Relaxed structures from a DFT study of Al on Ga's site next to interstitial N in GaN (P63mc)

They can include metastable forms and reference structures, such as a clean host or a free molecule. Learned potentials proposed many of the starting structures, and made any amorphous part.

A periodic cell (AlGa149N151, charge -1), relaxed in r2SCAN:
301
Lattice="15.919 0 0 -7.9595 13.7863 0 0 0 15.5531" pbc="T T T"
Ga 3.189 1.834 0.001
Ga 6.369 1.838 -0.002
Ga 12.766 1.778 0.003
Ga 1.599 4.594 0.001
Ga 4.779 4.593 0.003
Ga 7.975 4.609 0.008
Al -3.158 7.357 0.03
Ga 0.018 7.352 0.012
Ga 3.173 7.353 0.004
Ga 6.31 7.359 0.011
Ga -4.78 10.05 0.002
Ga 1.585 10.111 0.003
Ga 4.756 10.115 0.006
Ga 7.906 10.18 0.012
Ga -6.361 12.859 0
Ga -3.187 12.855 -0.001
Ga -0.008 12.859 0
Ga 3.175 12.863 0
Ga 6.362 12.87 0.005
Ga 9.273 7.541 0.136
N 10.965 6.928 0.19
N 9.546 1.838 1.949
N 11.154 4.547 1.902
N -1.579 4.593 1.947
N 0.005 1.834 1.951
N 3.187 1.837 1.955
N 6.367 1.84 1.952
N 12.74 1.828 1.955
N 1.6 4.594 1.955
N 4.776 4.597 1.957
N 7.957 4.611 1.96
N -3.051 7.385 1.957
N 0.039 7.357 1.964
N 3.18 7.358 1.957
N 6.321 7.363 1.963
N -4.781 10.1 1.961
N -1.583 10.126 1.95
N 1.591 10.117 1.956
N 4.762 10.119 1.96
N 7.922 10.158 1.965
N -6.368 12.867 1.956
N -3.183 12.868 1.953
N 0 12.873 1.953
N 3.178 12.871 1.953
N 6.355 12.88 1.958
N 9.374 7.465 2.094
Ga 11.113 6.497 2.256
Ga 1.596 0.918 2.591
Ga 4.778 0.917 2.591
Ga 7.96 0.922 2.591
Ga 11.142 0.925 2.587
Ga 14.328 0.926 2.598
Ga 0.003 3.674 2.585
Ga 3.187 3.673 2.594
Ga 6.371 3.678 2.592
Ga 9.561 3.69 2.579
Ga 12.74 3.683 2.58
Ga -1.555 6.433 2.608
Ga 1.602 6.432 2.6
Ga 4.755 6.435 2.604
Ga -3.169 9.183 2.594
Ga -0.001 9.192 2.59
Ga 3.177 9.194 2.597
Ga 6.355 9.201 2.601
Ga -4.773 11.94 2.587
Ga -1.59 11.951 2.591
Ga 1.588 11.952 2.592
Ga 4.769 11.956 2.596
Ga 7.946 11.976 2.605
Ga 7.895 6.44 2.652
Ga 9.515 9.26 2.653
N 11.134 6.446 4.435
N 1.594 0.92 4.546
N 4.777 0.92 4.546
N 7.959 0.921 4.545
N 11.142 0.921 4.541
N 14.328 0.924 4.55
N 0.007 3.673 4.541
N 3.186 3.675 4.549
N 6.364 3.674 4.546
N 9.548 3.681 4.534
N 12.738 3.679 4.534
N 0.001 9.193 4.546
N -4.775 11.955 4.545
N -1.591 11.952 4.546
N 1.59 11.951 4.547
N 4.772 11.953 4.55
N -1.577 6.427 4.559
N 1.596 6.432 4.554
N 4.768 6.434 4.557
N 7.93 6.427 4.59
N -3.184 9.202 4.55
N 3.18 9.192 4.551
N 6.362 9.195 4.557
N 9.543 9.228 4.592
N 7.954 11.961 4.558
Ga 11.143 4.639 5.127
Ga -3.21 7.338 5.125
Ga 9.568 7.349 5.13
Ga 0.003 1.84 5.184
Ga 3.185 1.838 5.185
Ga 6.367 1.839 5.184
Ga 9.553 1.847 5.174
Ga 12.731 1.848 5.175
Ga -1.589 4.593 5.175
Ga 1.592 4.594 5.186
Ga 4.776 4.595 5.189
Ga 7.958 4.591 5.19
Ga 0.001 7.354 5.186
Ga 3.18 7.354 5.194
Ga 6.355 7.359 5.207
Ga -4.77 10.119 5.194
Ga -1.593 10.109 5.182
Ga 1.588 10.112 5.185
Ga 4.77 10.114 5.189
Ga 7.948 10.123 5.207
Ga -6.365 12.869 5.187
Ga -3.183 12.868 5.183
Ga -0.001 12.87 5.184
Ga 3.18 12.872 5.183
Ga 6.362 12.876 5.19
N 0.003 1.838 7.138
N 3.185 1.838 7.14
N 6.367 1.838 7.138
N 9.551 1.837 7.128
N 12.735 1.836 7.128
N -1.586 4.59 7.127
N 1.594 4.594 7.14
N 4.776 4.595 7.143
N 7.957 4.593 7.141
N 11.144 4.599 7.105
N -3.186 7.351 7.106
N 0.006 7.355 7.138
N 3.183 7.353 7.146
N 9.552 7.354 7.113
N -4.775 10.115 7.145
N -1.588 10.112 7.135
N 1.591 10.111 7.139
N 4.771 10.112 7.142
N -6.366 12.868 7.142
N -3.184 12.868 7.139
N -0.001 12.868 7.137
N 3.182 12.867 7.136
N 6.365 12.868 7.142
N 6.361 7.357 7.155
N 7.952 10.114 7.156
Ga 12.735 3.68 7.75
Ga 1.593 0.919 7.779
Ga 4.777 0.918 7.778
Ga 7.961 0.92 7.773
Ga 11.142 0.921 7.768
Ga 14.327 0.922 7.772
Ga 0 3.676 7.777
Ga 3.185 3.675 7.779
Ga 6.369 3.676 7.78
Ga 9.557 3.679 7.755
Ga -1.596 6.433 7.75
Ga 1.59 6.433 7.78
Ga 4.774 6.433 7.786
Ga 7.968 6.438 7.766
Ga 11.142 6.436 7.751
Ga -3.183 9.185 7.758
Ga -0.001 9.19 7.777
Ga 3.181 9.192 7.78
Ga 6.362 9.194 7.787
Ga 9.552 9.184 7.767
Ga -4.774 11.947 7.783
Ga -1.593 11.947 7.776
Ga 1.59 11.949 7.776
Ga 4.773 11.95 7.777
Ga 7.96 11.952 7.782
N 1.595 0.917 9.732
N 4.777 0.917 9.732
N 7.958 0.916 9.726
N 11.143 0.915 9.72
N 14.333 0.914 9.723
N 0.004 3.674 9.73
N 3.187 3.674 9.732
N 6.369 3.675 9.733
N 9.547 3.668 9.707
N 12.749 3.666 9.702
N -1.583 6.428 9.703
N 1.593 6.431 9.732
N 4.776 6.431 9.737
N 7.964 6.435 9.727
N 11.147 6.427 9.712
N -3.183 9.194 9.71
N 0 9.188 9.729
N 3.182 9.19 9.732
N 6.363 9.191 9.736
N 9.551 9.185 9.727
N -4.775 11.946 9.735
N -1.593 11.947 9.729
N 1.591 11.946 9.729
N 4.774 11.946 9.729
N 7.962 11.948 9.733
Ga 11.151 4.574 10.327
Ga -3.17 7.353 10.335
Ga 0.002 1.837 10.369
Ga 3.186 1.836 10.372
Ga 6.369 1.837 10.37
Ga 9.552 1.835 10.36
Ga 12.739 1.833 10.354
Ga -1.591 4.599 10.362
Ga 1.593 4.594 10.371
Ga 4.778 4.593 10.373
Ga 7.966 4.596 10.362
Ga -0.004 7.347 10.37
Ga 9.56 7.348 10.369
Ga 3.183 7.352 10.372
Ga 6.371 7.351 10.37
Ga -4.774 10.102 10.368
Ga -1.594 10.106 10.366
Ga 1.589 10.107 10.37
Ga 4.773 10.109 10.374
Ga 7.96 10.107 10.366
Ga -6.365 12.865 10.374
Ga -3.184 12.864 10.373
Ga -0.002 12.865 10.367
Ga 3.182 12.866 10.367
Ga 6.367 12.865 10.366
N 0.004 1.835 12.321
N 3.187 1.836 12.324
N 6.369 1.837 12.323
N 9.55 1.826 12.312
N 12.743 1.813 12.301
N 11.158 4.538 12.258
N -1.587 4.599 12.317
N 1.598 4.593 12.322
N 4.78 4.593 12.325
N 7.965 4.598 12.318
N 0 7.347 12.321
N 9.568 7.344 12.338
N -3.16 7.359 12.265
N 3.184 7.352 12.322
N 6.37 7.353 12.323
N -4.777 10.101 12.322
N -1.591 10.107 12.316
N 1.59 10.107 12.321
N 4.771 10.108 12.325
N 7.952 10.109 12.314
N -6.364 12.862 12.326
N -3.185 12.863 12.325
N -0.003 12.862 12.319
N 3.181 12.861 12.319
N 6.366 12.859 12.315
Ga 12.753 3.649 12.945
Ga 9.56 3.67 12.943
Ga 11.183 6.385 12.873
Ga 1.595 0.915 12.964
Ga 4.778 0.914 12.964
Ga 7.96 0.913 12.958
Ga 11.146 0.914 12.955
Ga 14.333 0.909 12.956
Ga 0.002 3.677 12.963
Ga 3.187 3.674 12.964
Ga 6.376 3.677 12.965
Ga -1.601 6.439 12.989
Ga 1.59 6.432 12.963
Ga 4.775 6.433 12.96
Ga 7.966 6.436 12.968
Ga -3.181 9.174 12.96
Ga -0.003 9.184 12.963
Ga 3.179 9.189 12.964
Ga 6.364 9.192 12.965
Ga 9.543 9.193 12.97
Ga -4.774 11.935 12.972
Ga -1.594 11.94 12.961
Ga 1.589 11.944 12.96
Ga 4.774 11.947 12.961
Ga 7.958 11.946 12.958
N 11.562 6.071 14.69
N 1.602 0.915 14.916
N 4.779 0.913 14.916
N 7.952 0.907 14.91
N 11.143 0.908 14.91
N 14.352 0.892 14.905
N 9.537 3.649 14.895
N 12.825 3.555 14.885
N 0.015 3.675 14.913
N 3.192 3.671 14.916
N 6.376 3.68 14.919
N 1.603 6.429 14.913
N 4.751 6.428 14.911
N 7.895 6.443 14.915
N -1.563 6.467 14.943
N -3.165 9.152 14.907
N 0.008 9.192 14.915
N 3.175 9.191 14.917
N 6.344 9.201 14.921
N 9.465 9.299 14.902
N -4.773 11.925 14.923
N -1.594 11.941 14.912
N 1.587 11.946 14.912
N 4.769 11.95 14.915
N 7.944 11.987 14.907
Ga 0.006 1.837 15.549
Ga 9.542 1.82 15.549
Ga 11.209 4.42 15.508
Ga -1.59 4.608 15.54
Ga -1.598 10.098 15.547
